cubic MnBe3 (Pm-3m, No. 221)
functional: DFT (r2SCAN)
bulk modulus: 123 GPa

PaSc3Ir3PtSb3Te (R3m)
functional: DFT (r2SCAN)
bulk modulus: 127 GPa

MgVSiO4 (Cmcm)
functional: DFT (r2SCAN)
bulk modulus: 154 GPa

orthorhombic TiNiH3 (Cmcm, No. 63)
functional: DFT (r2SCAN)
bulk modulus: 164 GPa

MgScV2MoN5 (P63mc)
functional: DFT-PBEsol
bulk modulus: 267 GPa

tetragonal Fe4CoB2P (I4/mcm, No. 140)
functional: DFT (r2SCAN)
bulk modulus: 193 GPa

Mn3Fe9O16 (Cm)
functional: r2SCAN+U
bulk modulus: 173 GPa

orthorhombic Fe3V2O8 (Cmce, No. 64)
functional: r2SCAN+U
bulk modulus: 120 GPa

gamma-Si3N4 (Fd-3m, No. 227)
functional: DFT (r2SCAN)
bulk modulus: 322 GPa
measured: bulk modulus 300 GPa (γ (cubic spinel), polycrystal)

cubic La3HfPt4PbBi3 (P-43m, No. 215)
functional: DFT (r2SCAN)
bulk modulus: 91 GPa

hexagonal TaFe6P4 (P-6m2, No. 187)
functional: DFT (r2SCAN)
bulk modulus: 157 GPa

Ni5O8 (R-3m)
functional: r2SCAN+U
bulk modulus: 131 GPa

tetragonal SmCr2Si2 (I4/mmm, No. 139)
functional: DFT (r2SCAN)
bulk modulus: 99 GPa

tetragonal CoPd5Te (P4/mmm, No. 123)
functional: DFT (r2SCAN)
bulk modulus: 146 GPa

tetragonal NaCaFeO2F2 (P4/nmm, No. 129)
functional: r2SCAN+U
bulk modulus: 97 GPa

orthorhombic Mn13Pd7Zn (Imm2, No. 44)
functional: DFT (r2SCAN)
bulk modulus: 116 GPa